crystal & symmetry & system & method & ionization potential [eV] & observed \\
\hline
zinc-blende GaN(110) surface & F$\bar{4}$3m & 11.1 Å slab & PBEsol+D3 & 5.72 & GaN (P63mc): ionisation energy = 7.5 eV (p-type; sum of electron affinity and band gap) \\
CsYHgSe3 & Cmcm & (110) surface, 4.1 Å film & rev-vdW-DF2 & 4.94 & - \\